DFT results

crystal; method; remark; Mo-C distance in the transition state (breaking bond) [Å]; C-H distance in the transition state (forming bond) [Å]; magnitude of the transition state's imaginary frequency (rigid slab) [cm-1]; net Bader charge on the adsorbate in the transition state [e]; zero-point correction to the forward barrier [eV]
MoO2(CH3)Cl* + H* → MoO2Cl* + CH4* on Mo(110); rev-vdW-DF2; "the saddle is only one stage's, and another may be higher; DFT didn't follow the whole path"; 2.25; 1.54; 877; -1.99; 0.00